Calculations on an Al vacancy near the interface of Si3N4 on the polar faces of Al0.25Ga0.75N (1.4 Å into the Al0.25Ga0.75N from interface 2, the N face, (000-1), of Al0.25Ga0.75N against Si3N4, at a site bonded to 4 N) with TASK (remark: one site in one model; a metastable level in HSE06; includes a wider rearrangement of the stack; the same calculation in HSE06 missed its lab check) yield a transition level above valence band of Al0.25Ga0.75N (+3/+2) of 0.85 eV and a transition level above valence band of Al0.25Ga0.75N (+2/+1) of 0.67 eV.
Calculations on an N vacancy near the interface of Al2O3 on Al0.25Ga0.75N(0001) (6.1 Å into the Al0.25Ga0.75N from interface 2, the N face, (000-1), of Al0.25Ga0.75N against Al2O3, at a site bonded to 1 Al + 3 Ga) with HISS (remark: one site in one model; a metastable level in HSE06; the same calculation in HSE06 missed its lab check) yield a transition level above valence band of Al0.25Ga0.75N (+3/+2) of 1.22 eV and a transition level above valence band of Al0.25Ga0.75N (+2/+1) of 1.05 eV.